formula, symmetry, system, method, remark, result
WS2, -, "primary W recoil, 2H phase, S coordination 6, 150 atoms, 0 K, r2SCAN+rVV10 a and c, Miller-Bravais recoil direction [0.69 0.31 -1 -0.51], 31° from the nearest bond, impact parameter 1.2 Å relative to the S atom 2.1 Å ahead, one trajectory, recoil energy 17.2 eV", r²SCAN molecular dynamics, -, kinetic energy of the struck atom (at 1057.87 fs) 0.19 eV
"RhCl(PF3)2* on CH3-precovered Rh(211), 7.9 CH3 nm⁻²", -, 1.78 nm² surface supercell, rev-vdW-DF2, "this method missed its lab check on clean surfaces; the layer rearranges into a higher form than its reference, and a lower one may exist; a pose with a barely broken bond is lower; an adsorbed state may be short-lived; the search may have missed a lower arrangement of the layer", adsorption energy (negative if bound) -0.95 eV
bimolecular gas-phase exchange CoCl2 + Si2H6 → CoHCl + SiH3SiH2Cl, -, -, ωB97X-D3(BJ), -, Co-H distance (new bond in the first product) 1.57 Å; Co-H Mayer bond order (new bond in the first product) 0.96; Hirshfeld charge on the Co in the first product 0.47 e; Si-Cl distance (new bond in the second product) 2.06 Å; Si-Cl Mayer bond order (new bond in the second product) 1.11; Hirshfeld charge on the Si at the reaction site in the second product 0.25 e
ordered In0.25Al0.75P, "P-43m, no. 215", "Au_Al defect, atomically ordered alloy, each species in equilibrium with its pure elemental phase", HSE, not checked against measurements, formation energy with Fermi level in mid gap 2.95 eV; most stable charge with Fermi level in mid gap -1 e; formation energy with Fermi level at valence band top (charge +1) 2.95 eV; formation energy with Fermi level at valence band top (charge 0) 3.24 eV; formation energy with Fermi level at valence band top (charge -1) 4.15 eV; formation energy with Fermi level at valence band top (charge -2) 5.57 eV